Calculated properties

TeSe in P1, no. 1, F incorporated on the Se sublattice, 1a position with (x, y, z) = (0.5, 0.23, 0.68) by r2SCAN+rVV10 with HSE06 band edges -> zero-phonon energy for hole capture at a centre of charge -1 0.53 eV, reorganisation energy λ for hole capture by a centre of charge -1 0.16 eV, ⟨ħω⟩ (h⁺ capture, initial q = -1) 14 meV, lower limit on the Huang–Rhys factor for hole capture by a center of charge -1 11.6, classical hole capture barrier (q = -1) 0.22 eV, emission peak energy for radiative hole capture in charge state -1 0.37 eV